Relaxed structures from a DFT study of N2H4 adsorbed on Mo(110) precovered with 1.1 C6H6 per nm²

They can include metastable forms and reference structures, such as a clean host or a free molecule. Learned potentials proposed many of the starting structures, and made any amorphous part.

A slab (C12H16Mo100N2), relaxed in rev-vdW-DF2 with the first 50 atoms held:
130
Lattice="13.6343 0 0 -4.5448 12.8545 0 0 0 22.5" pbc="T T F"
Mo 0 0 6
Mo 2.727 0 6
Mo 5.454 0 6
Mo 8.181 0 6
Mo 10.907 0 6
Mo -0.909 2.571 6
Mo 1.818 2.571 6
Mo 4.545 2.571 6
Mo 7.272 2.571 6
Mo 9.998 2.571 6
Mo -1.818 5.142 6
Mo 0.909 5.142 6
Mo 3.636 5.142 6
Mo 6.363 5.142 6
Mo 9.089 5.142 6
Mo -2.727 7.713 6
Mo 0 7.713 6
Mo 2.727 7.713 6
Mo 5.454 7.713 6
Mo 8.181 7.713 6
Mo -3.636 10.284 6
Mo -0.909 10.284 6
Mo 1.818 10.284 6
Mo 4.545 10.284 6
Mo 7.272 10.284 6
Mo 0.909 1.286 8.226
Mo 3.636 1.286 8.226
Mo 6.363 1.286 8.226
Mo 9.089 1.286 8.226
Mo 11.816 1.286 8.226
Mo 0 3.856 8.226
Mo 2.727 3.856 8.226
Mo 5.454 3.856 8.226
Mo 8.181 3.856 8.226
Mo 10.907 3.856 8.226
Mo -0.909 6.427 8.226
Mo 1.818 6.427 8.226
Mo 4.545 6.427 8.226
Mo 7.272 6.427 8.226
Mo 9.999 6.427 8.226
Mo -1.818 8.998 8.226
Mo 0.909 8.998 8.226
Mo 3.636 8.998 8.226
Mo 6.363 8.998 8.226
Mo 9.089 8.998 8.226
Mo -2.727 11.569 8.226
Mo 0 11.569 8.226
Mo 2.727 11.569 8.226
Mo 5.454 11.569 8.226
Mo 8.181 11.569 8.226
Mo 13.628 0.008 10.443
Mo 1.819 2.58 10.439
Mo 7.262 2.578 10.438
Mo 3.636 5.146 10.441
Mo 9.103 5.131 10.444
Mo 11.795 5.156 10.449
Mo -2.727 7.724 10.444
Mo 0.008 7.71 10.443
Mo -0.903 10.277 10.44
Mo 1.814 10.29 10.445
Mo 7.261 10.27 10.447
Mo 0.912 12.849 10.439
Mo 2.721 0.009 10.472
Mo 8.178 0.01 10.454
Mo -0.903 2.578 10.467
Mo 4.524 2.575 10.469
Mo 10.013 2.553 10.461
Mo 0.914 5.127 10.467
Mo 6.35 5.152 10.455
Mo 2.741 7.709 10.466
Mo 5.456 7.719 10.451
Mo 8.193 7.703 10.463
Mo 4.537 10.293 10.475
Mo 9.993 10.294 10.464
Mo 6.371 12.839 10.461
Mo 8.139 3.835 12.544
Mo -0.884 6.472 12.543
Mo 3.661 1.231 12.564
Mo 6.361 1.27 12.592
Mo 9.05 1.284 12.589
Mo 5.461 3.844 12.649
Mo -0.059 3.882 12.565
Mo 1.802 6.443 12.645
Mo 7.323 6.414 12.567
Mo -1.819 9.008 12.608
Mo 0.908 9.024 12.588
Mo 6.374 8.998 12.576
Mo 9.108 8.972 12.586
Mo 3.623 9.051 12.57
Mo -2.68 11.507 12.606
Mo 0.003 11.56 12.607
Mo 2.711 11.583 12.612
Mo 5.435 11.592 12.591
Mo 0.884 1.282 12.659
Mo 11.78 1.306 12.749
Mo 2.716 3.849 12.703
Mo 10.925 3.864 12.657
Mo 4.565 6.449 12.718
Mo 9.951 6.454 12.694
Mo 8.18 11.571 12.686
C -3.888 12.277 14.605
C 0.853 0.852 14.848
C 4.196 3.827 14.774
C 5.055 5.006 14.78
C 2.204 5.301 14.765
C 3.064 6.479 14.781
C 11.985 1.126 14.934
C -0.307 1.689 14.876
C 2.767 3.981 14.915
N 10.502 4.41 14.862
N 10.42 5.87 14.856
C 4.488 6.322 14.936
H -3.011 11.636 14.856
C 8.449 11.676 14.88
C 7.302 12.532 14.86
H 9.547 4.055 15.025
H 11.368 6.234 15.036
H 4.625 2.887 15.131
H 6.087 4.877 15.118
H 1.171 5.431 15.102
H 2.633 7.421 15.131
H -0.187 2.723 15.224
H 6.341 12.115 15.187
H 1.784 1.181 15.316
H 8.382 10.676 15.312
H 2.197 3.217 15.444
H 5.066 7.104 15.429
H 11.198 1.681 15.451
H 11.12 4.079 15.619
H 9.778 6.218 15.583

A slab (C12H16Mo100N2), relaxed in rev-vdW-DF2 with the first 50 atoms held:
130
Lattice="13.6343 0 0 -4.5448 12.8545 0 0 0 22.5" pbc="T T F"
Mo 0 0 6
Mo 2.727 0 6
Mo 5.454 0 6
Mo 8.181 0 6
Mo 10.907 0 6
Mo -0.909 2.571 6
Mo 1.818 2.571 6
Mo 4.545 2.571 6
Mo 7.272 2.571 6
Mo 9.998 2.571 6
Mo -1.818 5.142 6
Mo 0.909 5.142 6
Mo 3.636 5.142 6
Mo 6.363 5.142 6
Mo 9.089 5.142 6
Mo -2.727 7.713 6
Mo 0 7.713 6
Mo 2.727 7.713 6
Mo 5.454 7.713 6
Mo 8.181 7.713 6
Mo -3.636 10.284 6
Mo -0.909 10.284 6
Mo 1.818 10.284 6
Mo 4.545 10.284 6
Mo 7.272 10.284 6
Mo 0.909 1.286 8.226
Mo 3.636 1.286 8.226
Mo 6.363 1.286 8.226
Mo 9.089 1.286 8.226
Mo 11.816 1.286 8.226
Mo 0 3.856 8.226
Mo 2.727 3.856 8.226
Mo 5.454 3.856 8.226
Mo 8.181 3.856 8.226
Mo 10.907 3.856 8.226
Mo -0.909 6.427 8.226
Mo 1.818 6.427 8.226
Mo 4.545 6.427 8.226
Mo 7.272 6.427 8.226
Mo 9.999 6.427 8.226
Mo -1.818 8.998 8.226
Mo 0.909 8.998 8.226
Mo 3.636 8.998 8.226
Mo 6.363 8.998 8.226
Mo 9.089 8.998 8.226
Mo -2.727 11.569 8.226
Mo 0 11.569 8.226
Mo 2.727 11.569 8.226
Mo 5.454 11.569 8.226
Mo 8.181 11.569 8.226
Mo 2.713 0.014 10.446
Mo 8.193 0.003 10.44
Mo 1.823 2.571 10.441
Mo 9.995 2.564 10.444
Mo 6.363 5.145 10.444
Mo 0.008 7.706 10.433
Mo 1.825 10.278 10.436
Mo 7.274 10.269 10.44
Mo -4.541 12.853 10.444
Mo 4.542 2.561 10.459
Mo 7.264 2.564 10.454
Mo 12.724 2.567 10.471
Mo 0.916 5.136 10.462
Mo 3.644 5.133 10.454
Mo 9.103 5.138 10.467
Mo 11.806 5.147 10.467
Mo -2.719 7.723 10.454
Mo 2.718 7.714 10.456
Mo 5.443 7.726 10.468
Mo 8.2 7.705 10.461
Mo -0.917 10.289 10.47
Mo 4.54 10.298 10.461
Mo 9.984 10.289 10.454
Mo 0.916 12.843 10.455
Mo 6.375 12.84 10.477
Mo 8.137 3.838 12.548
Mo -0.874 6.449 12.548
Mo 3.658 1.284 12.587
Mo 6.367 1.299 12.587
Mo 9.077 1.285 12.582
Mo 11.751 1.333 12.62
Mo 0.006 3.88 12.587
Mo 2.729 3.853 12.591
Mo 5.447 3.859 12.609
Mo 1.851 6.408 12.583
Mo 4.576 6.393 12.596
Mo 7.272 6.397 12.606
Mo -1.798 8.967 12.568
Mo 6.389 8.977 12.568
Mo 9.114 8.969 12.599
Mo 5.467 11.546 12.582
Mo -0.018 11.601 12.575
Mo 0.913 1.267 12.682
Mo 10.968 3.83 12.699
Mo 9.947 6.438 12.687
Mo 0.938 8.992 12.682
Mo 3.665 8.973 12.746
Mo -2.697 11.541 12.743
Mo 2.731 11.562 12.681
Mo 8.194 11.569 12.682
C 12.93 0.457 14.608
C 1.149 10.811 14.605
H 0.268 11.448 14.848
C 1.747 0.253 14.885
C 0.587 1.09 14.871
H 12.039 1.082 14.856
N 10.48 4.404 14.863
N 10.361 5.865 14.861
C 2.15 8.562 14.889
C 3.479 9.144 14.938
C 0.977 9.382 14.868
C 3.599 10.592 14.859
C 9.397 11.068 14.857
C 2.441 11.437 14.871
C -2.908 11.659 14.933
C 8.221 11.885 14.87
H 9.54 4.022 15.049
H 11.293 6.248 15.076
H 2.694 0.691 15.219
H 2.052 7.524 15.226
H 9.302 10.025 15.185
H 4.552 11.026 15.188
H 0.631 2.086 15.316
H 0.053 9.017 15.323
H 7.301 11.51 15.323
H 2.491 12.431 15.318
H 4.282 8.573 15.406
H -2.116 11.091 15.428
H 11.124 4.085 15.602
H 9.686 6.189 15.569

A slab (C12H16Mo100N2), relaxed in rev-vdW-DF2 with the first 50 atoms held:
130
Lattice="13.6343 0 0 -4.5448 12.8545 0 0 0 22.5" pbc="T T F"
Mo 0 0 6
Mo 2.727 0 6
Mo 5.454 0 6
Mo 8.181 0 6
Mo 10.907 0 6
Mo -0.909 2.571 6
Mo 1.818 2.571 6
Mo 4.545 2.571 6
Mo 7.272 2.571 6
Mo 9.998 2.571 6
Mo -1.818 5.142 6
Mo 0.909 5.142 6
Mo 3.636 5.142 6
Mo 6.363 5.142 6
Mo 9.089 5.142 6
Mo -2.727 7.713 6
Mo 0 7.713 6
Mo 2.727 7.713 6
Mo 5.454 7.713 6
Mo 8.181 7.713 6
Mo -3.636 10.284 6
Mo -0.909 10.284 6
Mo 1.818 10.284 6
Mo 4.545 10.284 6
Mo 7.272 10.284 6
Mo 0.909 1.286 8.226
Mo 3.636 1.286 8.226
Mo 6.363 1.286 8.226
Mo 9.089 1.286 8.226
Mo 11.816 1.286 8.226
Mo 0 3.856 8.226
Mo 2.727 3.856 8.226
Mo 5.454 3.856 8.226
Mo 8.181 3.856 8.226
Mo 10.907 3.856 8.226
Mo -0.909 6.427 8.226
Mo 1.818 6.427 8.226
Mo 4.545 6.427 8.226
Mo 7.272 6.427 8.226
Mo 9.999 6.427 8.226
Mo -1.818 8.998 8.226
Mo 0.909 8.998 8.226
Mo 3.636 8.998 8.226
Mo 6.363 8.998 8.226
Mo 9.089 8.998 8.226
Mo -2.727 11.569 8.226
Mo 0 11.569 8.226
Mo 2.727 11.569 8.226
Mo 5.454 11.569 8.226
Mo 8.181 11.569 8.226
Mo 0.008 0.002 10.448
Mo 8.176 0 10.442
Mo 1.821 2.572 10.444
Mo 9.997 2.559 10.444
Mo 3.639 5.139 10.441
Mo 6.348 5.152 10.448
Mo 0.012 7.716 10.445
Mo 5.46 7.71 10.434
Mo 1.815 10.289 10.434
Mo 2.728 0.008 10.451
Mo 10.896 0.006 10.468
Mo 4.539 2.573 10.458
Mo 7.277 2.566 10.454
Mo 12.714 2.578 10.471
Mo 0.922 5.132 10.457
Mo 9.1 5.129 10.46
Mo 11.798 5.151 10.453
Mo -2.728 7.723 10.451
Mo 2.748 7.706 10.469
Mo 8.19 7.702 10.46
Mo -0.912 10.29 10.461
Mo 4.53 10.289 10.467
Mo 7.263 10.281 10.452
Mo 9.993 10.286 10.455
Mo 0.921 12.846 10.452
Mo 8.158 3.887 12.525
Mo -0.871 6.458 12.548
Mo 3.637 8.997 12.539
Mo 3.621 1.232 12.556
Mo 0.903 1.277 12.591
Mo 6.351 1.279 12.633
Mo 11.861 1.29 12.569
Mo -0.04 3.876 12.567
Mo 5.457 3.853 12.632
Mo 7.32 6.425 12.574
Mo -1.822 9.005 12.6
Mo 0.899 9.004 12.57
Mo 6.383 8.993 12.572
Mo 9.112 8.999 12.61
Mo -2.751 11.558 12.605
Mo -0.051 11.553 12.57
Mo 5.486 11.561 12.648
Mo 8.193 11.568 12.602
Mo 9.098 1.29 12.727
Mo 2.709 3.842 12.721
Mo 10.95 3.852 12.668
Mo 1.805 6.436 12.651
Mo 4.564 6.441 12.72
Mo 9.965 6.471 12.684
Mo 2.709 11.548 12.71
C 6.725 0.077 14.787
C 7.565 1.268 14.773
C 4.228 3.829 14.775
C 5.068 5.021 14.791
C 2.207 5.261 14.791
N 10.467 5.913 14.845
C 3.047 6.451 14.787
C 4.208 11.505 14.785
C 5.052 12.692 14.782
C 9 1.147 14.929
C 2.797 3.954 14.934
N 10.526 4.451 14.855
C 4.476 6.325 14.939
C 2.781 11.63 14.932
H -2.208 6.26 15.007
H 5.693 0.177 15.133
H 7.12 2.203 15.129
H 4.668 2.889 15.12
H 9.57 4.124 15.053
H 6.103 4.914 15.127
H 1.173 5.372 15.129
H 2.599 7.388 15.132
H 4.656 10.566 15.123
H 6.079 12.584 15.141
H 2.238 3.16 15.428
H 5.041 7.119 15.428
H 2.214 10.828 15.405
H 9.547 1.901 15.495
H 11.168 4.109 15.586
H 9.847 6.274 15.585

A slab (C12H16Mo100N2), relaxed in rev-vdW-DF2 with the first 50 atoms held:
130
Lattice="13.6343 0 0 -4.5448 12.8545 0 0 0 22.5" pbc="T T F"
Mo 0 0 6
Mo 2.727 0 6
Mo 5.454 0 6
Mo 8.181 0 6
Mo 10.907 0 6
Mo -0.909 2.571 6
Mo 1.818 2.571 6
Mo 4.545 2.571 6
Mo 7.272 2.571 6
Mo 9.998 2.571 6
Mo -1.818 5.142 6
Mo 0.909 5.142 6
Mo 3.636 5.142 6
Mo 6.363 5.142 6
Mo 9.089 5.142 6
Mo -2.727 7.713 6
Mo 0 7.713 6
Mo 2.727 7.713 6
Mo 5.454 7.713 6
Mo 8.181 7.713 6
Mo -3.636 10.284 6
Mo -0.909 10.284 6
Mo 1.818 10.284 6
Mo 4.545 10.284 6
Mo 7.272 10.284 6
Mo 0.909 1.286 8.226
Mo 3.636 1.286 8.226
Mo 6.363 1.286 8.226
Mo 9.089 1.286 8.226
Mo 11.816 1.286 8.226
Mo 0 3.856 8.226
Mo 2.727 3.856 8.226
Mo 5.454 3.856 8.226
Mo 8.181 3.856 8.226
Mo 10.907 3.856 8.226
Mo -0.909 6.427 8.226
Mo 1.818 6.427 8.226
Mo 4.545 6.427 8.226
Mo 7.272 6.427 8.226
Mo 9.999 6.427 8.226
Mo -1.818 8.998 8.226
Mo 0.909 8.998 8.226
Mo 3.636 8.998 8.226
Mo 6.363 8.998 8.226
Mo 9.089 8.998 8.226
Mo -2.727 11.569 8.226
Mo 0 11.569 8.226
Mo 2.727 11.569 8.226
Mo 5.454 11.569 8.226
Mo 8.181 11.569 8.226
Mo 8.177 0.005 10.441
Mo 13.632 -0.001 10.443
Mo 1.821 2.575 10.441
Mo 3.623 5.137 10.435
Mo -2.721 7.707 10.445
Mo 7.273 10.284 10.429
Mo 10.898 0.008 10.464
Mo -0.905 2.565 10.456
Mo 4.556 2.558 10.46
Mo 7.293 2.571 10.454
Mo 10.01 2.583 10.455
Mo 9.07 5.139 10.464
Mo 11.793 5.142 10.458
Mo 0.892 5.151 10.464
Mo 6.349 5.157 10.462
Mo -0.004 7.733 10.46
Mo 2.74 7.708 10.454
Mo 5.464 7.706 10.453
Mo 8.198 7.707 10.47
Mo -3.629 10.273 10.467
Mo -0.901 10.296 10.455
Mo 1.81 10.269 10.454
Mo 4.535 10.294 10.457
Mo 0.917 12.835 10.463
Mo -1.827 12.853 10.455
Mo 5.41 3.831 12.538
Mo 0.917 1.293 12.617
Mo 3.592 1.304 12.583
Mo 11.845 1.278 12.588
Mo 0.037 3.829 12.579
Mo 2.724 3.846 12.615
Mo 10.93 3.843 12.578
Mo 8.144 3.864 12.586
Mo 1.868 6.401 12.584
Mo 0.938 8.975 12.581
Mo 3.665 8.989 12.589
Mo 6.363 9.047 12.556
Mo 9.044 9.048 12.607
Mo 5.503 11.542 12.607
Mo -2.742 11.593 12.588
Mo -0.022 11.591 12.582
Mo 8.19 11.585 12.604
Mo 6.338 1.3 12.741
Mo 9.082 1.286 12.68
Mo -0.874 6.4 12.731
Mo 7.282 6.393 12.66
Mo 10.007 6.434 12.699
Mo 4.497 6.461 12.686
Mo -1.813 8.996 12.68
Mo 2.727 11.573 12.68
C 10.269 8.211 14.616
C 4.321 12.352 14.616
C -0.907 8.014 14.846
C 9.035 0.926 14.87
C 6.531 1.158 14.933
C 7.859 1.743 14.868
C 11.303 5.968 14.854
N 5.184 6.249 14.853
C -1.01 6.565 14.919
N 6.585 6.661 14.859
C 10.115 6.777 14.871
C -2.073 8.846 14.871
H 9.386 8.838 14.88
C 3.027 11.725 14.872
H 5.205 11.723 14.872
C 1.867 12.566 14.871
H 5.156 5.236 15.046
H 6.59 7.685 15.003
H 7.955 2.787 15.192
H 11.219 4.927 15.19
H 0.047 8.454 15.165
H 0.913 12.135 15.199
H 9.958 1.295 15.321
H -2.03 9.839 15.321
H 2.98 10.73 15.319
H 5.722 1.728 15.393
H -0.198 6 15.38
H 9.237 6.402 15.401
H 7.096 6.209 15.634
H 4.637 6.748 15.57
